Calculations on sodium cobalt oxide (space group Pna2₁) with HSE yield a calculated least direct gap of 3.06 eV, a density of 3.54 g/cm³ and an energy above competing phases of 58 meV/atom.